Simulation summary

Within r2SCAN ΔSCF on HSE06 geometries, an added S atom (bonded to 1 Ga at 2.25 Å and 3 In at 2.55 to 2.77 Å; 1.6 Å into the amorphous InGaZnO4 from the interface) at an O vacancy with added S (charge 0; 1.6 Å into the amorphous InGaZnO4 from the interface) in a stack of a-Al2O3 on a-InGaZnO4 (remark: atoms' shifts narrowly missed their lab check; one small model of the interface) is found to have a S 2p3/2 peak position (binding energy, amorphous InGaZnO4 VBM at zero, calibrated to one experimental peak) of 159.67 eV.